r2SCAN+rVV10 run on bare bixbyite In2O3(111), etch step *OH + *OH → *O + H2O(g) (H2O forming from OH and a neighbouring OH; once the site has reacted with 2 HF), 1.78 nm² cell (remark: not checked against measurements; the initial surface may have a lower form; the product is barely a minimum) finished: reverse barrier (from the adsorbed products) = 0.01 eV
HSE06-D3(BJ)//r2SCAN+rVV10 run on hydroxylated hexagonal La2O3(0001), with 10.0 OH per nm², reaction O-Zr(NEtMe)3* + H2O → O-Zr(NEtMe)2(OH)* + HNEtMe (co-reactant's ligand exchange; following O-H* + Zr(NEtMe)4 → O-Zr(NEtMe)3* + HNEtMe; the grafted Zr is bonded to one O and one OH of the surface), 1.20 nm² cell (remark: r2SCAN+rVV10 missed its lab check on barriers; a higher saddle may lie on the way; the barrier may be largely the molecule's release from another site; the saddle covers only a later part of the step; the saddle covers only part of the step) finished: reverse barrier (from the adsorbed products) = 0.69 eV
RPBE//r2SCAN+rVV10 run on bare Al(111) surface, reaction RuO4 → RuO3* + O* (dissociative adsorption), periodic surface cell, 1.10 nm² (remark: r2SCAN+rVV10 missed its lab check on barriers; a higher saddle may lie on the way; a lower path may exist; other bonds change too; the saddle covers only a later part of the step; the saddle covers only part of the step) finished: reverse barrier = 1.50 eV
ωB97M-V//r2SCAN+rVV10 run on clean m-ZrO2(001), etch step *OH + *OH → *O + H2O(g) (H2O forming from OH and a neighbouring OH; once the site has reacted with 2 HBr), 1.07 nm^2 surface supercell (remark: not checked against measurements; a higher saddle may lie on the way; the initial surface may have a lower form; the product is barely a minimum; the saddle covers only a later part of the step; the saddle covers only part of the step; the surface is metastable, as it has a lower form) finished: reverse barrier (from the adsorbed products) = 0.02 eV
RPBE run on O vacancy near the amorphous La2O3/amorphous SiO2 interface, 2.4 Å into the amorphous La2O3 from interface 1, total charge 0, reaction: the O vacancy + H2 → 2 H on its cations (remark: one path at one site in one model; a doubtful saddle; no saddle lies above both ends; a lower spin state wasn't relaxed; not checked against measurements) finished: reverse barrier = 1.65 eV
hybrid DFT (HSE06) run on SiO2/Si(110), Si dangling bond (backed by three Si, a centre of the Pb family) near the interface, 0.9 Å into the Si from interface 1, total charge 0, reaction: Si• + H2S → Si-SH + H (remark: one path at one site in one model; the bonds that change differ from those named; the released atom ends up bonded, not free; the products have a lower arrangement; not checked against measurements) finished: reverse barrier = 0.55 eV
hybrid DFT (HSE06) run on a Ga dangling bond (backed by three N) near the interface of SiO2 on the polar faces of Al0.25Ga0.75N, 0.6 Å into the Al0.25Ga0.75N from interface 1, the metal face, (0001), of Al0.25Ga0.75N against SiO2, total charge 0, reaction: Ga-H → bare Ga + H on a nearby anion (remark: one path at one site in one model; the products have a lower arrangement; not checked against measurements) finished: reverse barrier = 0.06 eV, reaction energy (final less initial state) = 1.87 eV
DFT (r2SCAN) run on Si2=N• dangling bond near the Si3N4/Si(001) interface, 3.0 Å into the amorphous Si3N4 from interface 1, total charge 0, reaction: N-H + H′2 → N-H′ + HH′ (remark: one path at one site in one model; the products have a lower arrangement; not checked against measurements) finished: reverse barrier = 1.61 eV, reaction energy (final less initial state) = 0.40 eV
ωB97M-V//r2SCAN+rVV10 run on amorphous Si3N4 with 4.3 NH2 and 4.3 NH per nm², etch step (*N)3Si(NH2) + HCl(g) → (*N)2SiCl(NH2) + *NH (HCl breaking the Si-N back bond), initial first coordination shell of one Si: four N neighbors at 1.73, 1.73, 1.79, 1.79 Å, in-plane cell area 1.16 nm² (remark: r2SCAN+rVV10 missed its lab check on barriers; a higher saddle may lie on the way; its edge-sharing tetrahedra may be unusually reactive; one patch of a glass that a learned potential made; one site of one small amorphous model; the saddle covers only a later part of the step; the saddle covers only part of the step; the surface is metastable, as it has a lower form) finished: reverse barrier = 0.10 eV
RPBE//r2SCAN+rVV10 run on 4H-SiC(0001), with one H on each top Si atom, etch step (*C)SiH3 + H(g) → *C• + SiH4(g) (H• breaking the last Si-C back bond, from the Si side; once the site has reacted with 2 H2), 0.98 nm² cell (remark: r2SCAN+rVV10 missed its lab check on barriers; a lower path may exist; may include the relief of strain in an etched pit; on the hexagonally stacked one of this polytype's two terraces; semilocal DFT tends to lower or remove radicals' barriers) finished: reverse barrier (from the adsorbed products) = 2.76 eV
DFT (r2SCAN) run on oxygen vacancy (V_O) close to the interface between amorphous HfO2 and amorphous SiO2 (model 2), 2.6 Å into the amorphous HfO2 from interface 1, total charge 0, reaction: the O vacancy + H2 → 2 H on its cations (remark: one path at one site in one model; the products have a lower arrangement; not checked against measurements) finished: reverse barrier = 2.45 eV, reaction energy (final less initial state) = -1.83 eV
HSE06-D3(BJ)//r2SCAN+rVV10 run on low-cristobalite SiO2(101) carrying 4.9 single (Q³) SiOH groups per 100 Å², reaction Zr-O-H* + InMe3 → Zr-O-InMe2* + CH4 (next cycle's ligand exchange; following O-H* + ZrCl4 → O-ZrCl3* + HCl and then O-ZrCl3* + H2O → O-ZrCl2(OH)* + HCl and then O-ZrCl2(OH)* + H2O → O-ZrCl(OH)2* + HCl and then O-ZrCl(OH)2* + H2O → O-Zr(OH)3* + HCl; the grafted Zr is bonded to one O and one OH of the surface), slab area 1.63 nm² per cell (remark: r2SCAN+rVV10 missed its lab check on barriers; other bonds change too) finished: reverse barrier (from the adsorbed products) = 1.49 eV
HSE06-D3(BJ)//r2SCAN+rVV10 run on Si(100)-(2×1):Cl with one Cl per dimer atom, etch step (*Si)2(*SiCl)SnCl + Cl2(g) → (*Si)2SnCl2 + *SiCl2 (Cl2 breaking the Sn-Si dimer bond; Sn in place of the reacting Si atom), supercell cross-section 1.18 nm² (remark: r2SCAN+rVV10 missed its lab check on barriers; a lower path may exist; a spin crossing wasn't calculated; a state is metallic, and so sensitive to the k-mesh; its electronic state is in doubt; other bonds change too; the product isn't quite the equation's) finished: reverse barrier = 2.69 eV
hybrid DFT (HSE06) run on As_2O≡Ga• centre near the interface of Al2O3 on cation-terminated In0.5Ga0.5As(001), 0.5 Å into the In0.5Ga0.5As from interface 2, the lower cation-terminated (001) face of In0.5Ga0.5As against Al2O3, total charge 0, reaction: Ga-F + H2O → Ga-OH + HF (remark: one path at one site in one model; an end point may not be fully relaxed; more than one step, with one saddle converged; the path dips below its end; not checked against measurements) finished: reverse barrier = 0.65 eV
r2SCAN+rVV10 run on an O vacancy near the interface of amorphous SiO2 on β-Ga2O3(-201), 5.1 Å into the amorphous SiO2 from interface 1, total charge 0, reaction: Si-Si + a free H atom → Si• + H-Si, or a bridge of H (remark: one path at one site in one model; not checked against measurements) finished: reverse barrier = 1.28 eV
RPBE//r2SCAN+rVV10 run on chlorinated α-Al2O3 (0001) surface with 5.1 terminal Cl and 5.1 bridging OH groups per square nanometre, reaction O-H* + Ti(OiPr)4 → O-Ti(OiPr)3* + iPrOH (first ligand exchange), periodic surface cell, 1.37 nm² (remark: r2SCAN+rVV10 missed its lab check on barriers; a higher saddle may lie on the way; a lower path may exist; the saddle covers only a later part of the step; the saddle covers only part of the step) finished: reverse barrier (largest rise from a minimum to a saddle) = 2.37 eV